The removal of one surface atom as TaO2(g) on O-covered cubic TaN(100) at a coverage of 7.8 O atoms/nm², starting from the clean surface (cell area 0.77 nm²) was studied in RPBE//r2SCAN+rVV10 (remark: not checked against measurements; a rebuilt layer, which a real surface needn't reach; an upper bound; r2SCAN+rVV10's magnetism here may be an artefact; the starting surface has a lower form), where its lowest-energy removal cost among the sites examined, any ligands taken off the surface equals 6.42 eV.
An O atom (neighbours Zn at 1.92 Å (which has 4 O), Zn at 1.95 Å (4 O), In at 2.23 Å (6 O), Zn at 2.37 Å (5 O)) in amorphous indium gallium zinc oxide with an atomic ratio of In:Ga:Zn = 2:1:3 (non-defective cell, melt-quench realization 7, spectrum broadened by 1 eV, photon energies calibrated using the experimental ZnO peak) was studied in LAK with a full core hole on r2SCAN geometries (remark: not checked against measurements; a learned potential made the glass), where its oxygen K-edge photoabsorption cross section at peak 1 of 2 equals 1.11 Mb and its X-ray absorption cross-section σ at the 2nd of 2 O K-edge peaks equals 0.67 Mb.